First-principles data

Formula & Space group & Case & Functional & Calculated E_gap [eV] & measured \\
\hline
lutetium titanate & No. 12 & -1.5% uniaxial strain parallel to [001] & hybrid DFT (HSE06) & 5.65 & - \\
stannite copper manganese tin sulfide & - & (110) biaxial strain, ε = +1% & hybrid DFT (HSE06) & 1.25 & unstrained Cu2MnSnS4 (stannite, I-42m): band gap 1.59 eV (direct) \\
VNi2Sn & No. 225 & cell parameters taken from NbNi2Sn & hybrid DFT (HSE06) & 0.00 & - \\
KAlSe2 & No. 122 & - & hybrid DFT (HSE06) & 3.71 & - \\